* lithium beryllium bromide Li2BeBr4 in No. 121: HSE06 calculated energy band gap 6.4 eV
* barium indium aluminum oxide Ba3InAl2O8 in No. 12: r2SCAN 5p-projected electron count per Ba site in the occupied bands 5.9, occupied Ba 5p band center relative to the valence band maximum -10.37 eV, 5s-projected electron count per In site in the occupied bands 0.5, occupied In 5s band center relative to the valence band maximum -5.20 eV, 5p-projected electron count per In site in the occupied bands 0.8, occupied In 5p band center relative to the valence band maximum -3.14 eV